Simulation summary

Task: estimate the r2SCAN result for CuYCaTe2S in Cmcm.
Answer: bulk over shear modulus 1.73, longitudinal sound speed 4.20 km/s, transverse sound speed 2.40 km/s, mean sound speed 2.67 km/s, Debye temperature 271 K and minimum lattice thermal conductivity 0.58 W/(m K)

Q: What does r2SCAN give for Y5GeAs4 in I4/m (remark: metallic, and in good metals electrons carry most of the heat)?
A: The bulk over shear modulus is 1.76, the longitudinal sound speed is 5.04 km/s, the transverse sound speed is 2.87 km/s, the mean sound speed is 3.19 km/s, the Debye temperature is 325 K and the minimum lattice thermal conductivity is 0.70 W/(m K).

Task: estimate the r2SCAN+rVV10 result for GeB2F8 in C2.
Answer: bulk over shear modulus 1.73, longitudinal sound speed 3.83 km/s, transverse sound speed 2.19 km/s, mean sound speed 2.43 km/s, Debye temperature 320 K and minimum lattice thermal conductivity 0.89 W/(m K)

Q: What does r2SCAN give for La2SiO4(CN2) in P-1?
A: The bulk over shear modulus is 2.27, the longitudinal sound speed is 5.52 km/s, the transverse sound speed is 2.91 km/s, the mean sound speed is 3.25 km/s, the Debye temperature is 401 K and the minimum lattice thermal conductivity is 1.1 W/(m K).

Q: What does r2SCAN give for YZn6Ga2 in P4/mmm (remark: metallic, and in good metals electrons carry most of the heat)?
A: The bulk over shear modulus is 1.95, the longitudinal sound speed is 4.56 km/s, the transverse sound speed is 2.52 km/s, the mean sound speed is 2.81 km/s, the Debye temperature is 330 K and the minimum lattice thermal conductivity is 0.83 W/(m K).

Q: What does r2SCAN give for Zn2Cu6Mn in C2/m (remark: metallic, and in good metals electrons carry most of the heat)?
A: The bulk over shear modulus is 2.73, the longitudinal sound speed is 4.91 km/s, the transverse sound speed is 2.43 km/s, the mean sound speed is 2.73 km/s, the Debye temperature is 353 K and the minimum lattice thermal conductivity is 1.0 W/(m K).

Q: What does r2SCAN give for ZnPtMg in Cmcm (remark: metallic, and in good metals electrons carry most of the heat)?
A: The bulk over shear modulus is 2.55, the longitudinal sound speed is 4.04 km/s, the transverse sound speed is 2.05 km/s, the mean sound speed is 2.30 km/s, the Debye temperature is 268 K and the minimum lattice thermal conductivity is 0.70 W/(m K).

Q: What does r2SCAN give for Pd4Cu2Ag in R-3m (remark: metallic, and in good metals electrons carry most of the heat)?
A: The bulk over shear modulus is 3.21, the longitudinal sound speed is 4.61 km/s, the transverse sound speed is 2.16 km/s, the mean sound speed is 2.43 km/s, the Debye temperature is 298 K and the minimum lattice thermal conductivity is 0.84 W/(m K).

Q: What does r2SCAN give for SnNb3Ta4 in P4/mmm (remark: metallic, and in good metals electrons carry most of the heat)?
A: The bulk over shear modulus is 3.05, the longitudinal sound speed is 4.54 km/s, the transverse sound speed is 2.17 km/s, the mean sound speed is 2.44 km/s, the Debye temperature is 275 K and the minimum lattice thermal conductivity is 0.71 W/(m K).

Q: What does r2SCAN give for Ir3VHf4 in I4/mmm (remark: metallic, and in good metals electrons carry most of the heat)?
A: The bulk over shear modulus is 2.89, the longitudinal sound speed is 4.15 km/s, the transverse sound speed is 2.02 km/s, the mean sound speed is 2.27 km/s, the Debye temperature is 261 K and the minimum lattice thermal conductivity is 0.68 W/(m K).

Q: What does r2SCAN give for Pt4MgSr2Ge3 in P-4m2 (remark: metallic, and in good metals electrons carry most of the heat)?
A: The bulk over shear modulus is 4.60, the longitudinal sound speed is 3.65 km/s, the transverse sound speed is 1.50 km/s, the mean sound speed is 1.69 km/s, the Debye temperature is 186 K and the minimum lattice thermal conductivity is 0.50 W/(m K).

Q: What does r2SCAN give for V2TaSb in Ama2 (remark: metallic, and in good metals electrons carry most of the heat)?
A: The bulk over shear modulus is 2.03, the longitudinal sound speed is 5.30 km/s, the transverse sound speed is 2.89 km/s, the mean sound speed is 3.22 km/s, the Debye temperature is 381 K and the minimum lattice thermal conductivity is 0.97 W/(m K).

Q: What does r2SCAN+rVV10 give for Cu2SrBaSb2 in P-3m1?
A: The bulk over shear modulus is 1.46, the longitudinal sound speed is 4.11 km/s, the transverse sound speed is 2.46 km/s, the mean sound speed is 2.72 km/s, the Debye temperature is 269 K and the minimum lattice thermal conductivity is 0.56 W/(m K).

Task: estimate the r2SCAN result for iron mononitride (FeN) in F-43m.
Answer: bulk over shear modulus 2.77, longitudinal sound speed 6.86 km/s, transverse sound speed 3.39 km/s, mean sound speed 3.80 km/s, Debye temperature 510 K and minimum lattice thermal conductivity 1.5 W/(m K)

Q: What does r2SCAN give for RuMgP in Pnma (remark: metallic, and in good metals electrons carry most of the heat)?
A: The bulk over shear modulus is 2.07, the longitudinal sound speed is 6.62 km/s, the transverse sound speed is 3.59 km/s, the mean sound speed is 4.00 km/s, the Debye temperature is 488 K and the minimum lattice thermal conductivity is 1.3 W/(m K).

Task: estimate the r2SCAN+rVV10 result for In4HgAs4Se in R3m.
Answer: bulk over shear modulus 2.33, longitudinal sound speed 3.88 km/s, transverse sound speed 2.03 km/s, mean sound speed 2.27 km/s, Debye temperature 222 K and minimum lattice thermal conductivity 0.48 W/(m K)

Task: estimate the r2SCAN result for SnPd4Mg2Sb in R-3m (remark: metallic, and in good metals electrons carry most of the heat).
Answer: bulk over shear modulus 3.40, longitudinal sound speed 4.35 km/s, transverse sound speed 2.00 km/s, mean sound speed 2.25 km/s, Debye temperature 261 K and minimum lattice thermal conductivity 0.71 W/(m K)

Task: estimate the r2SCAN result for Ba2Fe2OSe2F2 in I4/mmm.
Answer: bulk over shear modulus 1.92, longitudinal sound speed 4.51 km/s, transverse sound speed 2.50 km/s, mean sound speed 2.79 km/s, Debye temperature 310 K and minimum lattice thermal conductivity 0.74 W/(m K)

Task: estimate the r2SCAN result for NiTa4Si in P4/mcc (remark: metallic, and in good metals electrons carry most of the heat).
Answer: bulk over shear modulus 1.70, longitudinal sound speed 5.35 km/s, transverse sound speed 3.07 km/s, mean sound speed 3.41 km/s, Debye temperature 405 K and minimum lattice thermal conductivity 1.0 W/(m K)

Q: What does r2SCAN give for CaAu2Ga2 in I4/mmm (remark: metallic, and in good metals electrons carry most of the heat)?
A: The bulk over shear modulus is 4.77, the longitudinal sound speed is 3.34 km/s, the transverse sound speed is 1.35 km/s, the mean sound speed is 1.53 km/s, the Debye temperature is 166 K and the minimum lattice thermal conductivity is 0.45 W/(m K).

Q: What does r2SCAN give for ZrMnSr2S5 in Cmc21?
A: The bulk over shear modulus is 1.69, the longitudinal sound speed is 4.55 km/s, the transverse sound speed is 2.62 km/s, the mean sound speed is 2.91 km/s, the Debye temperature is 303 K and the minimum lattice thermal conductivity is 0.67 W/(m K).

Q: What does r2SCAN give for InScZnF6 in P312?
A: The bulk over shear modulus is 3.12, the longitudinal sound speed is 3.73 km/s, the transverse sound speed is 1.77 km/s, the mean sound speed is 1.99 km/s, the Debye temperature is 231 K and the minimum lattice thermal conductivity is 0.62 W/(m K).

Q: What does r2SCAN give for IrMn5 in C2/m (remark: metallic, and in good metals electrons carry most of the heat)?
A: The bulk over shear modulus is 1.61, the longitudinal sound speed is 4.59 km/s, the transverse sound speed is 2.68 km/s, the mean sound speed is 2.97 km/s, the Debye temperature is 365 K and the minimum lattice thermal conductivity is 0.94 W/(m K).

Task: estimate the r2SCAN+rVV10 result for C16H10N4 in P-1.
Answer: bulk over shear modulus 2.14, longitudinal sound speed 3.96 km/s, transverse sound speed 2.12 km/s, mean sound speed 2.37 km/s, Debye temperature 336 K and minimum lattice thermal conductivity 1.0 W/(m K)